Calculated properties

Crystal; Space group; Functional; Result
CoNiIr₂; C2/m; r²SCAN; "site moments (Co) 2.12 μB; site moments (Ni) 0.85 μB; site moments (Ir) 0.47 μB"
SrIr₄Si₂; P4₂/mnm; r²SCAN; "reflectance (450 nm) 57 %; reflectance (550 nm) 51 %; reflectance (633 nm) 51 %; reflectance (650 nm) 51 %"
CaCu2In; Pmma; r²SCAN; "quadrupole coupling size (In) 70.5 MHz; highest NQR line (In) 11.6 MHz"
Li₄Be₃(PO₄)₃I; P-43n; r²SCAN; "mean Bader basin volume (Li) 3.3 Å³; mean Bader basin volume (Be) 1.3 Å³; mean Bader basin volume (P) 2.7 Å³; mean Bader basin volume (O) 16.0 Å³; mean Bader basin volume (I) 53.7 Å³"
LaNiZn₂Al; Imm2; r²SCAN; "mean Bader basin volume (La) 22.1 Å³; mean Bader basin volume (Ni) 20.4 Å³; mean Bader basin volume (Zn) 18.5 Å³; mean Bader basin volume (Al) 13.0 Å³"
Cs₃NaAg₂P₂; Pm; r²SCAN+rVV10 shifted to the HSE06 gap; "theoretical onset above band gap 0.18 eV; onset of direct absorption at 10 per μm 2.13 eV; direct absorption at 589 nm 8.6 per μm; efficiency of an ideal solar cell 0.5 μm thick by direct absorption 26.1 %"
Li₄SrP₂; R-3m; r²SCAN; "electrons per atom (filled shells, P 3p) 4.9; band centre from the valence band top (filled shells, P 3p) -1.48 eV"
La₈Rh₃Ir₂; C2/m; r²SCAN; bulk modulus 36 GPa
Ag₄BrClF₂; Pmmn; r²SCAN; formation energy -0.82 eV/atom
CsRuHBr6; P-1; HSE; theoretical least direct gap 1.48 eV
BaHgP₂O₇; P-1; r²SCAN; "nearest neighbours (P–O) 1.50 Å; nearest neighbours (Hg–O) 2.19 Å; nearest neighbours (Ba–O) 2.70 Å"
BaSn₄; Cmcm; r²SCAN; states at Fermi level with spin-orbit coupling 0.48 per eV per atom
Ba₃Pa₂PuAs₆; C2/m; r²SCAN+rVV10; "electrons per atom (filled shells, Pu 5f) 5.3; band centre from the Fermi level (filled shells, Pu 5f) -1.22 eV; electrons per atom (filled shells, As 4s) 1.5; band centre from the Fermi level (filled shells, As 4s) -10.30 eV; electrons per atom (filled shells, As 4p) 4.0; band centre from the Fermi level (filled shells, As 4p) -2.37 eV"
CaAg₂HgBr₆; R3; HSE; theoretical band gap 2.17 eV
ZrAgAl₂; P4/mmm; r²SCAN; "mean Bader charge (Zr) 1.12 e; mean Bader charge (Ag) -1.16 e; mean Bader charge (Al) 0.02 e"
Cs₂PdBrCl₃; Amm2; r²SCAN+rVV10; "nearest neighbours (Pd–Cl) 2.32 Å; nearest neighbours (Pd–Br) 2.45 Å; nearest neighbours (Cs–Cl) 3.49 Å"